Ca5MnP4 [Cm] by MACE-MPA-0 (machine-learned potential) (remark: not the ground state) → shear modulus (Hill average) 24.78 GPa, Young's modulus (Hill average) 62.75 GPa, Poisson's ratio (Hill average) 0.266, longitudinal speed of sound in a polycrystal 5.474 km/s, transverse speed of sound in a polycrystal 3.090 km/s, elastic Debye temperature 353.4 K
FeIn2S4 [I-42m], neutral S interstitial, 35-atom cell, from the pure elements by r2SCAN+rVV10 (remark: doubtful: it includes the strain energy of another functional's geometry) → defect formation energy 1.45 eV
RbLiGeF6 [P312] by DFT (LDA) (remark: without LO-TO splitting) → top optical phonon 603 cm⁻¹
HfV8W3 [P3m1] by PET-OMat-S (machine-learned potential) → bulk modulus 199 GPa
BeZnSe2 [Pmn21], (010) surface, 7.6 Å film by HSEsol (remark: doubtful: it includes the strain energy of another functional's geometry) → surface energy 0.48 J/m²
Rb2PdO2 [Immm], (010)-oriented surface, 12.3 Å thin film by HSE12s → theoretical smallest direct gap 2.055 eV
TiFeP [P-62m], (10-10) surface, 10.2 Å film by DFT-r2SCAN (remark: doubtful: the reference from which the result counts may be unsound) → surface energy 2.13 J/m²
TiNb, slab cut parallel to the (110) plane, thickness ≈ 10 Å, Al substituted for the outermost Nb by HSE12s → density of states within about 0.2 eV of the Fermi level 0.845 states/eV per atom